First-principles data

Q: What does HSE06@PBE give for a two-dimensional (2D) nanosheet of Bi3SbTe6 (+3.2% biaxial strain in its plane)?
A: The ionization potential (IP) is 5.67 eV.

Q: What does r2SCAN give for Ba2PbTi3O9 (space group P4/mmm) (at 5 GPa)?
A: The CBM effective mass is 0.66 m_e.